formula & space group & method & result \\
\hline
Ba2CaSe3 (barium calcium selenide) & Fddd & r²SCAN+rVV10 shifted to the HSE06 gap & refractive index along the a axis at 589 nm 2.36; refractive index along the b axis at 589 nm 2.35; nc(589 nm) 2.35 \\
C15H20ClNO3 & P-1 & r²SCAN+rVV10 shifted to the HSE06 gap & real part of the refractive index at 589 nm with the electric field 37° off the b axis 1.60; n at 589 nm along the indicatrix axis 15° from the crystallographic c axis 1.80; refractive index at 589 nm in a direction 51° from the a axis 1.84 \\
CaP3O9 & C222_1 & r²SCAN shifted to the HSE06 gap & refractive index along the a axis at 589 nm 1.81; refractive index along the b axis at 589 nm 0.18; nc(589 nm) 1.58 \\
Am2Be2GeO7 & P-42_1m & r²SCAN shifted to the HSE06 gap & ordinary index no at 589 nm (E ⊥ c) 2.03; nc(589 nm) 1.90 \\
BaCaAg2As2 & P-3m1 & r²SCAN+rVV10 shifted to the HSE06 gap & ordinary index no at 589 nm (E ⊥ c) 4.20; nc(589 nm) 3.96 \\
GaPSe4 & P-42c & r²SCAN+rVV10 shifted to the HSE06 gap & ordinary index no at 589 nm (E ⊥ c) 2.70; nc(589 nm) 2.62 \\
Na3AgS2 & Ibam & r²SCAN shifted to the HSE06 gap & refractive index along the a axis at 589 nm 2.09; refractive index along the b axis at 589 nm 2.08; nc(589 nm) 2.03 \\
Li3Y3ZrSe8 (lithium yttrium zirconium selenide) & R-3m & r²SCAN shifted to the HSE06 gap & ordinary index no at 589 nm (E ⊥ c) 2.94; nc(589 nm) 2.66 \\
CrGeRuO6 & P4_2nm & r²SCAN+U shifted to the HSE06 gap & ordinary index no at 589 nm (E ⊥ c) 2.81; nc(589 nm) 3.33 \\
Sr2HgB2O6 & C2/m & r²SCAN shifted to the HSE06 gap & refractive index at 589 nm in a direction 12° from the a axis 1.82; n at 589 nm along the indicatrix axis 39° from the crystallographic c axis 1.87; refractive index along the b axis at 589 nm 1.90 \\
Cs3Na3MgBr8 & R-3m & r²SCAN+rVV10 shifted to the HSE06 gap & ordinary index no at 589 nm (E ⊥ c) 1.68; nc(589 nm) 1.71 \\
Cs2KNaS2 (cesium potassium sodium sulfide) & Ibam & r²SCAN+rVV10 shifted to the HSE06 gap & refractive index along the a axis at 589 nm 1.97; refractive index along the b axis at 589 nm 1.99; nc(589 nm) 1.96 \\